First-principles data

Within GGA-PBE, the (100) surface of tetragonal InTe in I4/mcm (12.9 Å film) is found to have a mean nearest-neighbor separation of 3.020 angstrom, a geometric slab thickness excluding atomic radii of 11.69 angstrom and a minimum interatomic distance of 2.825 angstrom.

The (010) facet of TiSi₂ in Immm (15.4 Å film) was studied in GGA-PBE, where its mean nearest-neighbor separation equals 2.629 angstrom, its geometric slab thickness excluding atomic radii equals 13.72 angstrom and its minimum interatomic distance equals 2.569 angstrom.